DFT results

formula & space group & system & functional & remark & result \\
\hline
HfO$_2$ & Pca2$_1$, No. 29 & Mn$_{i}$ & r²SCAN & - & Bader charge of the Mn atom (defect charge +4) 1.90 e; Bader charge of the Mn atom (defect charge +3) 1.60 e; Bader charge of the Mn atom (defect charge +2) 1.28 e; Bader charge of the Mn atom (defect charge -1) 0.40 e; Bader charge of the Mn atom (defect charge -2) 0.19 e; Bader charge of the Mn atom (defect charge -3) -0.09 e \\
gas-phase oxidative addition Ir(hfac)(CO)2 + N2H4 → Ir(hfac)(NH2)2(CO)2 & - & hfac: hexafluoroacetylacetonate & ωB97X-D3(BJ) & spin-contaminated & activation entropy at 298 K and 1 bar (from separated reactants, singlet path) -164.3 J/(mol K); zero-point contribution to the activation enthalpy (from separated reactants, singlet path) -5.5 kJ/mol \\
oxygen vacancy in amorphous In$_2$O$_3$ & - & 180-atom sample no. 2 & HSE06 (relaxed in HSE06) & a learned potential made the glass; not checked against measurements; the RPA puts such levels lower in energy & transition level below conduction band (+2/0, between each charge's most stable site) -0.74 eV \\
the aqueous cleavage of the Si-Si bond of SiH2(NH2)-SiH3 (a cluster model of silicon-rich nitride) by HF & - & 3 further explicit waters, etchant at 1 mol/L, associative path & ωB97M-V/SMD//B3LYP-D4 & this method missed its lab check & electronic energy of the reactant complex relative to the separated reactants -45.8 kJ/mol; electronic energy of the first transition state relative to the separated reactants (Si-F forms) -48.4 kJ/mol; electronic energy of the first intermediate relative to the separated reactants (adduct) -103.0 kJ/mol; electronic energy of the second intermediate relative to the separated reactants (adduct) -59.9 kJ/mol; electronic energy of the third transition state relative to the separated reactants (Si-Si breaks) -20.8 kJ/mol; electronic energy of the third intermediate relative to the separated reactants (with the bond broken and a new group on the center) -31.9 kJ/mol \\
hydrogen interstitial near the heterointerface of an amorphous Al$_2$O$_3$ film on amorphous Si$_3$N$_4$ & - & 1.1 Å into the amorphous Si3N4 from interface 2, bonded to 1 O at charge +1, bonded to 1 Al + 1 Si at charge -1 & HSE & one site in one model; its depth differs with its charge & net spin moment (charge state +1) 0.00 μB; length of the H atom's shortest bond, to O (charge state +1) 0.974 Å; intrinsic atomic orbital (IAO) charge of the H atom (charge state +1) 0.39 e \\
a-GaZnO (Ga:Zn = 1:1) & - & Zn atom (bonded to 4 O at 1.89 to 2.07 Å), defect-free, quenched sample 6 & r2SCAN with semicore states & such values missed their lab check; a learned potential made the glass & quadrupole coupling C_Q of ⁶⁷Zn -24.6 MHz \\
gas-phase protolysis TiCpCl3 + N2H4 → Ti(NH2NH)CpCl2 + HCl & - & - & transition-state theory with Eckart tunneling on PW6B95-D3(BJ)//ωB97X-D3(BJ) & the same calculation in ωB97M-V missed its lab check on rates; one step's saddle wasn't found in DFT & log10 of the rate constant in cm³ molecule⁻¹ s⁻¹ (100 °C, high-pressure limit) -17.6; log10 of the rate constant in cm³ molecule⁻¹ s⁻¹ (200 °C, high-pressure limit) -17.3; log10 of the rate constant in cm³ molecule⁻¹ s⁻¹ (300 °C, high-pressure limit) -17.1; log10 of the rate constant in cm³ molecule⁻¹ s⁻¹ (400 °C, high-pressure limit) -16.9 \\
non-crystalline In–Ga–Zn oxide with [In]:[Ga]:[Zn] = 2:1:1 & - & O atom (bonded to 2 In and 2 Zn; 3.28 Å from the defect) at interstitial H (charge -1; as H on metal; nearest metals In at 1.8 Å, In at 2.7 Å, Zn at 2.8 Å, Zn at 2.9 Å and Zn at 3.5 Å) & HSE06 on r2SCAN geometries & such values missed their lab check; a learned potential made the glass; usually not the lowest form at this charge & quadrupole coupling C_Q of ¹⁷O 4.49 MHz \\
amorphous Ga-Zn oxide (Ga:Zn = 2:1) & - & O atom (bonded to 1 Ga and 2 Zn; 2.42 Å from the defect) at interstitial H (charge -1; as H on metal; nearest metals Zn at 1.6 Å, Ga at 1.8 Å, Ga at 2.9 Å, Zn at 3.1 Å and Zn at 3.2 Å) & LAK on r2SCAN geometries & such values missed their lab check; a learned potential made the glass; usually not the lowest form at this charge & quadrupole coupling C_Q of ¹⁷O -3.09 MHz \\
oxygen interstitial near the heterointerface of an amorphous ZrO$_2$ film on amorphous Al$_2$O$_3$ & - & 2.7 Å into the amorphous ZrO2 from interface 1, bonded to 1 Al + 1 O at charge +2, bonded to 3 Al at charge -2 & HISS & one site in one model; a metastable level in HSE06; includes a wider rearrangement of the stack; not converged with the cell's size; its depth differs with its charge; the same calculation in HSE06 missed its lab check & transition level above valence band of amorphous ZrO2 (-1/-2) 1.77 eV \\
Si-Si bond cleavage in SiF$_3$-SiH$_2$F (a cluster model of silicon) by HF in aqueous solution & - & 3 further explicit waters, etchant at 1 mol/L, associative path & ωB97M-V/SMD//B3LYP-D4 & this method missed its lab check; the change with temperature is unreliable & Gibbs energy barrier at 80 °C (largest rise from the reactants or any minimum reached first, even off the path) 101.1 kJ/mol; log10 of the Eyring rate per bond in s⁻¹ (80 °C, 1 mol/L of etchant) -2.1 \\
reaction Al(CH3)3* → Al(CH3)2* + CH3* on Al-terminated γ-TiAl(110) precovered with 4.4 N(CH3)2 per nm² & - & 1.37 nm² cell & harmonic transition-state theory on RPBE//rev-vdW-DF2 & the layer rearranges into a higher form than its reference, and a lower one may exist; the saddle has no imaginary mode on a rigid slab & log10 of the backward rate constant in s⁻¹ (300 °C, per site at unit coverages) 0.8 \\